Calculated properties

initially bare Al(111), then modified (added F: 14.5 per nm²), recoil ejection of AlF from the surface, kick along the outward normal to the group AlF as a whole, which has 1 Al-Al and 4 Al-F bonds to the surface and whose Al lies 1.46 Å below the highest atom, 0.83 nm² cell at 0 K, one trajectory after a recoil of 8.315 eV, the departing fragment being the kicked atoms with any ligands that hung on them, less any that have broken away
functional: r2SCAN molecular dynamics
fragment rise at 9 fs: 0.51 angstrom
fragment rise at 20.97 fs: 1.06 angstrom
fragment rise at 34.83 fs: 1.52 angstrom
fragment rise at 55.68 fs: 2.05 angstrom
fragment rise at 79.76 fs: 2.55 angstrom
fragment rise at 105.59 fs: 3.02 angstrom

bare buckled-dimer Ge(100)-p(2×2) + O (18.8 nm⁻²), recoil ejection of GeO from the surface, kick along the outward normal to the group GeO as a whole with ligands that it shared with its neighbours, which has 3 Ge-O and 1 O-Ge bonds to the surface and whose Ge lies 1.11 Å below the highest atom, 1.28 nm² cell at 0 K, one trajectory after a recoil of 18.21 eV, the departing fragment being the kicked atoms with any ligands that hung on them, less any that have broken away
functional: r2SCAN molecular dynamics
fragment rise at 100.11 fs: 3.51 angstrom
fragment rise at 134.23 fs: 4.01 angstrom
fragment rise at 181.9 fs: 4.52 angstrom

reconstructed OH-terminated a-InGaZnO4 surface, recoil ejection of Zn from the surface, kick along the outward normal to the Zn atom, which has 4 Zn-O bonds to the surface and lies 1.66 Å below the highest atom, 1.16 nm² cell at 0 K, one trajectory after a recoil of 14.99 eV, the departing fragment being the kicked atoms with any ligands that hung on them, less any that have broken away
functional: r2SCAN molecular dynamics
remark: a learned potential made the glass
fragment rise at 70.69 fs: 3.51 angstrom
fragment rise at 90.19 fs: 4.02 angstrom
fragment rise at 111.19 fs: 4.52 angstrom
fragment rise at 154.89 fs: 5.00 angstrom

non-crystalline SiO2 with OH, rearranged, then with added HF at an areal density of 0.7 nm⁻², recoil ejection of Si(OH)2 from the surface, kick along the outward normal to the group Si(OH)2 as a whole, which has 2 Si-O bonds to the surface and whose Si lies 2.52 Å below the highest atom, 1.45 nm² cell at 0 K, one trajectory after a recoil of 16.64 eV, the departing fragment being the kicked atoms with any ligands that hung on them, less any that have broken away
functional: r2SCAN molecular dynamics
remark: a learned potential made the glass
fragment rise at 7.54 fs: 0.53 angstrom
fragment rise at 15.09 fs: 1.00 angstrom
fragment rise at 24.29 fs: 1.51 angstrom
fragment rise at 36.28 fs: 2.04 angstrom
fragment rise at 48.28 fs: 2.51 angstrom
fragment rise at 63.28 fs: 3.01 angstrom